First-principles data

- a-GaZnO (Ga:Zn = 1:2), O atom (neighbours Ga at 1.84 Å (which has 4 O), Ga at 1.88 Å (4 O), Zn at 1.95 Å (4 O)), pristine structure from quench run 4, 1 eV line broadening, absolute energy scale set by the measured peak of ZnO: r²SCAN with a full core hole (remark: not checked against measurements; a learned potential made the glass) O K-edge peak absorption cross section (single peak) 1.26 Mb
- a-InGaO (In:Ga = 1:2), O atom (neighbours Ga at 1.86 Å (which has 4 O), Ga at 1.90 Å (5 O), In at 2.07 Å (5 O); 3.8 Å from the defect) at an O vacancy (charge 0; the missing O was bonded to 1 In and 2 Ga; nearest metals Ga at 1.7 Å, In at 1.8 Å, Ga at 2.4 Å, Ga at 3.4 Å and Ga at 3.4 Å), convolved with a 1 eV broadening function, energies calibrated on the observed peak of ZnO: r²SCAN with a full core hole (remark: not checked against measurements; a learned potential made the glass; it may ionize in a larger cell) O K-edge peak absorption cross section (single peak) 1.11 Mb
- InGaZnO4 (amorphous, low density, 5.24 g/cm³), O atom (of a hydroxyl; neighbours Ga at 1.96 Å (which has 4 O), Zn at 2.04 Å (5 O), In at 2.52 Å (6 O); H at 0.984 Å; 0.98 Å from the defect) at interstitial H (charge +1; as a hydroxyl; nearest metals Ga at 2.4 Å, Zn at 2.5 Å, In at 2.9 Å, Zn at 2.9 Å and Zn at 3.0 Å), convolved with a 1 eV broadening function, energies calibrated on the observed peak of ZnO: r²SCAN with a full core hole (remark: not checked against measurements; a learned potential made the glass; includes a lasting rearrangement of the glass) O K-edge peak absorption cross section (single peak) 1.60 Mb
- amorphous In-Ga-Zn-O (In:Ga:Zn = 3:1:1), O atom (neighbours Ga at 1.91 Å (which has 5 O), In at 2.07 Å (5 O), In at 2.15 Å (6 O)), pristine structure from quench run 5, 1 eV line broadening, absolute energy scale set by the measured peak of ZnO: r²SCAN with a full core hole (remark: not checked against measurements; a learned potential made the glass) O K-edge absorption cross section at the 1st of 5 peaks 0.83 Mb, maximum cross-section σ_max of O K-edge absorption peak 2 of 5 0.76 Mb, O K-edge XAS peak height (absolute cross section, 3rd of 5 peaks) 0.82 Mb, peak absorption cross section σ_peak at the oxygen K edge (4th peak out of 5) 0.64 Mb, peak absorption cross section σ_peak at the oxygen K edge (5th peak out of 5) 0.44 Mb